Simulation summary

We ran LAK ΔSCF on r2SCAN geometries on an O atom (neighbours Ga at 1.88 Å (which has 3 O), Zn at 2.07 Å (4 O), In at 2.34 Å (6 O), In at 2.39 Å (5 O); 2.88 Å from the defect) at an O vacancy holding one H (charge +1; as H on metal; the missing O was bonded to 1 In and 2 Ga; nearest metals Ga at 1.8 Å, Ga at 2.0 Å, In at 2.5 Å, In at 3.2 Å and Zn at 3.2 Å) in a-InGaZnO4 model prepared by cooling at 270 K/ps (remark: not checked against measurements; a learned potential made the glass; includes a lasting rearrangement of the glass; without the cell's charged background, about 0.2 eV higher per unit of positive charge) and found that its O 1s chemical shift in binding energy, referenced to the average of all O sites in the defect-free film is 0.50 eV.
We ran transition-state theory on HSE06-D3(BJ)//r2SCAN+rVV10 on the reaction N-H* + SiPh(OMe)3 → N-SiPh(OMe)2* + MeOH (first ligand exchange) on NH2/NH-terminated β-Si3N4(0001) (6.0 NH2 nm⁻², 6.0 NH nm⁻²) (1.50 nm² surface cell) (remark: r2SCAN+rVV10 missed its lab check on barriers; a higher saddle may lie on the way) and found that its log10 of the rate coefficient in s⁻¹ for crossing the barrier out of the adsorbed state at 100 °C is -1.5, its log10 of the rate coefficient in s⁻¹ for crossing the barrier out of the adsorbed state at 200 °C is 1.3, its log10 of the rate coefficient in s⁻¹ for crossing the barrier out of the adsorbed state at 300 °C is 3.2 and its log10 of the rate coefficient in s⁻¹ for crossing the barrier out of the adsorbed state at 400 °C is 4.5.
When interstitial O adjacent to interstitial F in 4H-SiC (P6_3mc, #186) (4H polytype, charge 0, spin 1/2, about Cs symmetry, nucleus: O with 1 C at 1.40 Å and 2 Si at 1.75 to 1.76 Å, part of the defect, 1.4 Å from the atom with the most spin) is calculated with DD-PBE0 on HSE06 geometries (remark: this charge is never the stable one), the isotropic ¹⁷O hyperfine constant A_iso is -29.4 MHz, the uniaxial hyperfine constant b of the oxygen-17 nucleus (A∥ = a + 2b) is -10.1 MHz, the ¹⁷O NQCC is 8.43 MHz and the spin density integrated over the atom's Voronoi cell is 0.058 electrons.
We ran PBEsol on rescaled r2SCAN geometries on cleavage through a sheet of interstitial H in the (111) plane of Ir (Fm-3m) (3.91 H per nm² or 1 per 4 primitive cells of the plane, neutral cell, cut between atomic planes 2.22 Å apart) (remark: not checked against measurements) and found that its relaxed cleavage energy (sum over both faces) is 4.41 J m⁻².